Calculated properties

PBE predicts that GdCsSe2 [No. 166] has a net magnetic moment of 0.0 μB per atom.

HSEsol predicts that Na4InBr5 [I4/m] has a formation energy of -1.5 eV per atom.

PBE predicts that WMgN2 [No. 194] has a volume of 10 Å³ per atom.

r²SCAN+rVV10 gives O-form phosphorus(V) oxide a formation energy of -2.1 eV per atom. In experiments on it, the formation enthalpy is -3096 kJ/mol for P4O10, or -2.292 eV/atom (orthorhombic, 298 K).

r²SCAN gives B33 nickel titanium a density of 6.54 g/cm³, an energy above competing phases of -32 meV/atom, a cohesive energy of 5.07 eV/atom and a states at Fermi level of 0.38 per eV per atom. Experiment gives TiNi (austenite, Pm-3m) a density of 6.45 g/cm³ (typical value for wire).

r²SCAN+rVV10 gives rhombohedral vanadium triiodide a density of 5.13 g/cm³, an energy above competing phases of -17 meV/atom and a cohesive energy of 3.03 eV/atom. Measurements on it find a density of 5.21 g/cm³ (rhombohedral).

r²SCAN+rVV10 predicts that Cm2Ti2O5S2 [No. 139] has a volume of 15 Å³ per atom.

r²SCAN+U+rVV10 predicts that CrFeBr4 [No. 18] has a largest atomic moment of 3.60 μB, a magnetisation of 0.00 T and a lead of parallel spins over the best other order of -24 meV per magnetic atom.